{"compound": "the reaction SiOH* → OH* + Si* on Si-terminated tetragonal WSi2(112)", "method": "optB88-vdW//rev-vdW-DF2", "remark": "not checked against measurements", "surface reaction energy ΔE, each adsorbate in its own cell [eV]": -0.60}
{"compound": "Si0.5Ge0.5(100)-(2×1), with one F on each dimer atom", "system": "etch step (*Ge)(*Si)SiF2 + H(g) → (*Si)SiHF2 + *Ge• (H• breaking the Si-Ge back bond, from the Si side; once the site has reacted with 1 F2), at a site where one Si atom starts bonded to F at 1.59, F at 1.59, Si at 2.34, Ge at 2.38 Å, 1.22 nm² cell", "method": "HSE06-D3(BJ)//r2SCAN+rVV10 with a CCSD(T) cluster correction", "remark": "not checked against measurements; its electronic state is in doubt; one random arrangement of the alloy", "product energy with respect to the separated reactants [eV]": -1.35}
{"compound": "CH2NH* → CHNH* + H* on Ru(0001)", "method": "rev-vdW-DF2", "remark": "not checked against measurements", "surface reaction energy ΔE, each adsorbate in its own cell [eV]": -0.48}
{"compound": "reaction Si2H6* + Br* → SiH3SiH2* + HBr* on Si-terminated Mo3Si(110)", "method": "rev-vdW-DF2", "remark": "not checked against measurements; an adsorbate has partly split", "surface reaction energy ΔE, each adsorbate in its own cell [eV]": 0.57}
{"compound": "NiAl(110), terrace coverage 4.3 F/nm²", "system": "etch step *NiF + *F → NiF2(g) (the Ni is an adatom, and takes F from the terrace), 0.92 nm² surface cell", "method": "rev-vdW-DF2//r2SCAN+rVV10", "remark": "not checked against measurements; the open-shell product is less sure", "reaction energy to the separated products [eV]": 3.59, "energy change on desorption of the gaseous product [eV]": 3.49, "energy cost of releasing the gaseous product from its lowest adsorbed form found [eV]": 3.49}
{"compound": "CH3OH* → CH3O* + H* on Co(0001)", "method": "r2SCAN+rVV10//rev-vdW-DF2", "remark": "not checked against measurements", "surface reaction energy ΔE, each adsorbate in its own cell [eV]": -1.05}
{"compound": "the reaction Ir(cyclo[CH2CHCHCHCHCH])(EtCp)* → Ir(EtCp)* + cyclo[CH2CHCHCHCHCH]* on Ir(211)", "method": "r2SCAN+rVV10//rev-vdW-DF2", "remark": "this method puts whole depositions too far uphill", "surface reaction energy ΔE, each adsorbate in its own cell [eV]": -0.80}
{"compound": "amorphous HfO2 with 6.7 OH per nm²", "system": "reaction OH* + nPrCOOH → C4H7O2* + H2O (nPrCOOH = butanoic acid), 1.19 nm² cell", "method": "r2SCAN+rVV10", "remark": "not checked against measurements; one patch of a glass that a learned potential made; other bonds change too", "reaction energy to the adsorbed products, relative to the separated reactants [eV]": -1.69, "net reaction energy with reactants and products at infinite separation [eV]": -0.45, "gaseous product desorption energy [eV]": 1.24}
{"compound": "amorphous Si3N4 with 4.3×10¹⁴ cm⁻² NH2 and 4.3×10¹⁴ cm⁻² NH", "system": "reaction [C6H5S]* + MoCl5 → Cl* + [C6H5S]MoCl4 at a full inhibitor layer of benzenethiol (bound by PhSH + NH2* → C6H5S* + NH3; 3.4 per nm²), less one molecule per cell,, 1.16 nm² supercell", "method": "r2SCAN+rVV10", "remark": "not checked against measurements; its edge-sharing tetrahedra may be unusually reactive; its electronic state is in doubt; one patch of a glass that a learned potential made; the slab has a lower form", "reaction energy to the adsorbed products, relative to the separated reactants [eV]": -1.46}
{"compound": "Cu2O(100) with 5.6 bridging OH per nm² (a model of copper's native oxide)", "system": "reaction O-H* + HfI4 → O-HfI3* + HI, 1.43 nm² cell", "method": "HSE06-D3(BJ)//r2SCAN+rVV10", "remark": "not checked against measurements", "reaction energy to the adsorbed products, relative to the separated reactants [eV]": -1.26, "net reaction energy with reactants and products at infinite separation [eV]": -1.01, "ΔEr for non-interacting reactants going to non-interacting products, with the surface annealed [eV]": -1.45, "gaseous product desorption energy [eV]": 0.25}
{"compound": "elementary step *AlH3(N(CH3)3) → *AlH3 + *N(CH3)3 on the (110) surface of tungsten", "method": "r2SCAN+rVV10//rev-vdW-DF2", "remark": "this method puts whole depositions too far uphill", "surface reaction energy ΔE, each adsorbate in its own cell [eV]": 0.62}
{"compound": "m-ZrO2(-111) hydroxylated with 4.5 bridging OH nm⁻²", "system": "reaction [C4H9S]* + Ru(EtCp)2 → EtCp* + [C4H9S]Ru(EtCp) (Ru(EtCp)2 = bis(ethylcyclopentadienyl)ruthenium) at a full inhibitor layer of butanethiol (bound by BuSH + OH* → C4H9S* + H2O; 3.0 per nm²), 1.33 nm² supercell", "method": "optB88-vdW//r2SCAN+rVV10", "remark": "not checked against measurements", "net reaction energy with reactants and products at infinite separation [eV]": 2.99}
{"compound": "amorphous Al2O3 with 7.2 OH per nm²", "system": "reaction [C2H3O2]* + Mo(MeCp)(CO)2(NO) → [C2H3O2]Mo(MeCp)(CO)(NO)* + CO (Mo(MeCp)(CO)2(NO) = dicarbonyl(methylcyclopentadienyl)(nitrosyl)molybdenum) at a full inhibitor layer of acetic acid (bound by AcOH + OH* → C2H3O2* + H2O; 5.4 per nm²), 1.11 nm² cell", "method": "optB88-vdW//r2SCAN+rVV10", "remark": "not checked against measurements; one patch of a glass that a learned potential made; the reference layer relaxed to a lower form; the slab has a lower form", "reaction energy to the adsorbed products, relative to the separated reactants [eV]": 0.53, "net reaction energy with reactants and products at infinite separation [eV]": 0.66}
{"compound": "clean Mo(110)", "system": "reaction MoCp2H2 → C10H11Mo* + H* (by C-H scission; MoCp2H2 = bis(cyclopentadienyl)dihydridomolybdenum) at a full inhibitor layer of acetylacetone (enol) (bound by Hacac → C5H7O2* + ½ H2; 3.3 per nm²), less one molecule per cell,, 1.54 nm² supercell", "method": "optB88-vdW//r2SCAN+rVV10", "remark": "not checked against measurements", "reaction energy to the adsorbed products, relative to the separated reactants [eV]": 0.93}
{"compound": "elementary step Hf(NH2)I2* → Hf(NH2)I* + I* at the Hf/N-terminated (100) surface of HfN", "method": "rev-vdW-DF2", "remark": "this method puts whole depositions too far uphill; the program warned about an electronic state", "surface reaction energy ΔE, each adsorbate in its own cell [eV]": -0.04}
{"compound": "the reaction NH2* + O* → NH* + OH* on Si-terminated NbSi2(10-12)", "method": "rev-vdW-DF2", "remark": "not checked against measurements; the surface itself rearranges", "surface reaction energy ΔE, each adsorbate in its own cell [eV]": 0.45}
{"compound": "dissociation of adsorbed SiF2CH3 into adsorbed CH3 and SiF2 on Si-terminated hexagonal MoSi2(10-11)", "method": "rev-vdW-DF2", "remark": "not checked against measurements", "surface reaction energy ΔE, each adsorbate in its own cell [eV]": -0.38}
{"compound": "amorphous SiO2 with 4.1×10¹⁴ OH/cm²", "system": "reaction O-H* + MoOCl4 → O-MoCl4(OH)*, 1.45 nm² supercell", "method": "HSE06-D3(BJ)//r2SCAN+rVV10", "remark": "not checked against measurements; one patch of a glass that a learned potential made; the product is barely a minimum; the slab has a lower form", "reaction energy to the adsorbed products, relative to the separated reactants [eV]": 0.01}
{"compound": "elementary step SiClN(CH3)2* + * → SiN(CH3)2* + Cl* on Mo5Si3(110) with Si termination", "method": "optB88-vdW//rev-vdW-DF2", "remark": "not checked against measurements", "surface reaction energy ΔE, each adsorbate in its own cell [eV]": -0.51}
{"compound": "amorphous Si2N2O with 1.7 NH2, 3.4 OH and 3.4 NH per nm²", "system": "reaction O-H* + PH3 → O-PH2* + H2, 1.18 nm² cell", "method": "r2SCAN+rVV10", "remark": "not checked against measurements; its edge-sharing tetrahedra may be unusually reactive; one patch of a glass that a learned potential made; the gaseous product is hardly bound there; the slab has a lower form", "reaction energy to the adsorbed products, relative to the separated reactants [eV]": 0.28}
{"compound": "elementary step CH3CH2CH2CH2* → CH3CH2CH2CH* + H* over the silicon-terminated (021) facet of C49-phase TiSi2 (axis convention a < c < b)", "method": "r2SCAN+rVV10//rev-vdW-DF2", "remark": "not checked against measurements", "surface reaction energy ΔE, each adsorbate in its own cell [eV]": 0.48}
{"compound": "elementary step CNH2* → NH2* + C* on the Si termination of MnP-type RhSi(011) in the b < a < c cell setting", "method": "optB88-vdW//rev-vdW-DF2", "remark": "not checked against measurements", "surface reaction energy ΔE, each adsorbate in its own cell [eV]": -0.02}
{"compound": "(CH3)2NNH2* → CH3N(CH2)NH2* + H* on Rh(111)", "method": "RPBE//rev-vdW-DF2", "remark": "not checked against measurements", "surface reaction energy ΔE, each adsorbate in its own cell [eV]": -0.10}
{"compound": "a-ZrSiO4", "system": "reaction Si-O + H2O → Si-OH + H-O of one molecule with one Si-O bond, local environment of one typical 1.67 Å bond: 4 O around the attacked Si, 1 Si and 2 Zr around the leaving O, whose remaining bonds make 126° and 129° with that bond", "method": "rev-vdW-DF2 on r2SCAN+rVV10 geometries", "remark": "the same calculation in r2SCAN+rVV10 missed its lab check on reaction energies; a learned potential made the glass; other bonds change too; the search is unsure in glasses with a metal; the attacked bond doesn't fully break", "product-state energy with the free molecule plus empty glass as the zero of energy (negative = more stable) [eV]": 0.16}